Compound, Space group, System, Functional, Result
Cu2Au3, -, "slab model of the (001) surface, thickness ≈ 13 Å, indexed as {111} in the underlying tetragonal cell, Ag substituted for the outermost Au", PBEsol, mean nearest-neighbour distance 2.620 angstrom; thickness between the outermost atoms 12.17 angstrom; nearest-neighbour distance from a substitution site to the rest of the slab 2.604 angstrom
Ga8P7As, R3, "Ge substituting for P (site 3 of 3), 1 in 14", r2SCAN, length of lattice vector a 9.552 angstrom; c lattice constant 11.59 angstrom; average distance from the impurity site to the 4 nearest atoms 2.462 angstrom; volumetric strain based on volume per atom 0.409 %
VSi2O6(001), "C2/c, no. 15", thickness t = 7.5 Å, PBEsol, magnetic moment 0.11 μB/atom
HfPd2Au6, C2/m, "(100) surface, 11.7 Å film", r²SCAN+SOC, density of states within about 0.2 eV of the Fermi energy 0.432 states/eV per atom